DFT results

* GaBi(001) (No. 129), 9.4 Å film: LDA (remark: doubtful: it includes the strain energy of another functional's geometry) surface energy 0.35 J/m2
* FeB2 (Pnma), (100) surface, 7.2 Å film: vdW-DF-cx (remark: doubtful: it includes the strain energy of another functional's geometry) surface energy 3.32 J/m2
* LiScS2 (R-3m), (11-20) surface, 5.5 Å film: optB88-vdW (remark: doubtful: it includes the strain energy of another functional's geometry) surface energy 1.23 J/m2
* MoGeSi(001) (No. 63), 11.6 Å film: MACE-MPA-0 (machine-learned potential) surface energy 1.53 J/m2
* Zn₂AsI(112̄0) (No. 156), 8.3 Å film: PBE (remark: doubtful: it includes the strain energy of another functional's geometry) surface energy 0.18 J/m2
* Ga3As2Sb (I-4m2), (100) surface, 8.2 Å film: PBEsol surface energy 0.61 J/m2
* TaWMo(100) (No. 42), 4.8 Å film: PET-OMAD-S (machine-learned potential) surface energy 3.57 J/m2
* alpha-ZrSi (Pnma), (001) surface, 5.3 Å film: SevenNet-0 (machine-learned potential) surface energy 2.04 J/m2
* rock-salt ScN(110), 11.1 Å film: AM05 (remark: doubtful: it includes the strain energy of another functional's geometry) surface energy 3.00 J/m2
* K2HgAs (P63/mmc), (10-10) surface, 13.5 Å film: PBEsol surface energy 0.08 J/m2
* FeCoNi (Imm2), (010) surface, 7.0 Å film: LDA surface energy 3.05 J/m2
* Zn₂Te₃O₈(001) (No. 15), 5.8 Å film: PBE (remark: doubtful: it includes the strain energy of another functional's geometry) surface energy 0.34 J/m2